First-principles data

crystal & space group & theory & result \\
\hline
La3CoGa3Sn2 & P-62m & DFT-r2SCAN & sizes of spin moments (with spin-orbit coupling, Co) 1.03 μB; net spin moment (with spin-orbit coupling) 0.65 μB per formula unit \\
Bi2CaSb & #123 & r2SCAN+rVV10 & reflectance (450 nm) 72 %; reflectance (550 nm) 76 %; reflectance (633 nm) 80 %; reflectance (650 nm) 80 % \\
MoPd3 & R-3m & DFT-r2SCAN & colour CIELAB (L*) 87; colour CIELAB (a*) 0.00; colour CIELAB (b*) 1; colour CIELAB (C*) 1 \\
AgTlKF6 & #5 & DFT-r2SCAN & net moment 0.11 μB per atom \\